First-principles data

Q: What does hybrid DFT (HSE06) give for Cs3NbO4 (Imm2) (-1.5% biaxial strain in the (001) plane)?
A: The calculated minimum vertical band gap is 4.805 eV, the strain energy Es is 1.968 meV per atom and the average in-plane normal stress (+ tensile, − compressive) is -0.679 GPa.

Q: What does hybrid DFT (HSE06) give for HfFeAl5 (P4/mmm) (-3.6% biaxial strain in the (110) plane) (remark: doubtful: the average over energy may be far from the value at the Fermi level itself, and can even change the other way)?
A: The N(E) within ~0.2 eV of EF is 0.264 states/eV per atom.

Task: estimate the MACE-MPA-0 (machine-learned potential) result for TaRhCoCu (F-43m).
Answer: single-crystal elastic constant C11 220.5 GPa, single-crystal elastic constant C12 225.8 GPa and single-crystal elastic constant C44 120.4 GPa

Q: What does PET-OMat-S (machine-learned potential) give for CaAgBi (#186)?
A: The mean atomic volume is 27.5 Å³ per atom.

Task: estimate the hybrid DFT (HSE06) result for Zr2AuGa3 (#166) (+1.2% biaxial strain in the (11-20) plane).
Answer: calculated band gap 0.00 eV

Q: What does hybrid DFT (HSE06) give for SrMnSn3 (#221) (remark: not the ground state)?
A: The net magnetic moment μ is 0.00 μ_B/atom.

Q: What does DFT (PBEsol) give for Ba6NiAu (P-31c) (on the lattice of Ba6NiCu)?
A: The B0 is 15 GPa.

Q: What does hybrid DFT (HSE06) give for CaSnCl6 (#148) (on the lattice of CaTiCl6)?
A: The B0 is 24 GPa.

Task: estimate the DFT (PBEsol) result for Nb2Os (P-3m1).
Answer: mean atomic volume 16.1 Å³ per atom

Q: What does PET-OMat-S (machine-learned potential) give for Hf2ZrNiSi4 (#25)?
A: The lowest ω_opt(Γ) (< 0 if imaginary) is 25.38 cm-1.

Task: estimate the DFT (PBEsol) result for SrIr2In9 (P6/mmm) (+2.4% biaxial strain in the (11-20) plane).
Answer: mean atomic volume 24.6 Å³ per atom

Task: estimate the DFT (PBEsol) result for V2InO6 (C2/m) (+1.5% biaxial strain in the (001) plane).
Answer: N(E) within ~0.2 eV of EF 0.380 states/eV per atom, spin polarization ratio near the Fermi energy 89.99 %, maximum spin magnetic moment on a single atom 0.504 μ_B, strain energy Es 4.419 meV per atom and average in-plane normal stress (+ tensile, − compressive) 4.325 GPa

Q: What does SevenNet-0+D3(BJ) (machine-learned potential) give for Cs2Ag2ZrSe4 (#21)?
A: The G_Hill is 10.60 GPa, the polycrystalline Young's modulus (Hill) is 27.55 GPa, the Voigt-Reuss-Hill Poisson ratio ν_VRH is 0.300, the isotropic aggregate VP is 2.654 km/s, the shear sound speed (polycrystalline) is 1.419 km/s and the ΘD (elastic) is 150.0 K.

Task: estimate the DFT (PBEsol) result for cubic perovskite CaVO3.
Answer: N(E) within ~0.2 eV of EF 0.303 states/eV per atom, spin polarization ratio near the Fermi energy 9.42 % and maximum spin magnetic moment on a single atom 0.244 μ_B

Q: What does hybrid DFT (HSE06) give for Ba2CoZnO2S2 (#156)?
A: The volumetric mass density is 4.802 g/cc, the mean NN distance is 2.183 Å, the cell parameter a is 4.062 Å and the c lattice constant is 11.98 Å.

Q: What does hybrid DFT (HSE06) give for Os2Sb2TeS (#2)?
A: The calculated minimum vertical band gap is 1.508 eV.